Calculated properties

AgScSe2 (R-3m) was studied in r2SCAN+D3(BJ), where its formation energy from the elements equals -1.3 eV per atom.
Within DFT (PBEsol), Sr2OBr2 (Ibam) is found to have a formation energy from the elements of -2.5 eV per atom.
Within r2SCAN meta-GGA, TiTaAgC (R3m) is found to have a formation energy from the elements of -0.5 eV per atom.
Within DFT (PBEsol), In4PAs2Sb (P-42m) is found to have a formation energy from the elements of -0.1 eV per atom.
ZnHfPtPd (F-43m) was studied in r2SCAN meta-GGA, where its formation energy from the elements equals -0.8 eV per atom.
Within DFT-LDA, GeSi4C (Cm) (remark: doubtful: it includes the strain energy of another functional's geometry) is found to have a formation energy from the elements of 0.2 eV per atom.
BaAg4As2 (R-3m) was studied in r2SCAN meta-GGA, where its formation energy from the elements equals -0.4 eV per atom.
Within MS1, La2H2Te2SeS (Pm) is found to have a formation energy from the elements of -1.1 eV per atom.
Within DFT (PBEsol), BAl3N2P2 (P3m1) is found to have a formation energy from the elements of -0.3 eV per atom.
Within r2SCAN meta-GGA, Y2Rh3Cu (R-3m) is found to have a formation energy from the elements of -0.7 eV per atom.
YCo4Sn (Cmmm) was studied in r2SCAN meta-GGA, where its formation energy from the elements equals -0.2 eV per atom.
Within r2SCAN meta-GGA, Ca2MgF6 (I4/mmm) is found to have a formation energy from the elements of -3.9 eV per atom.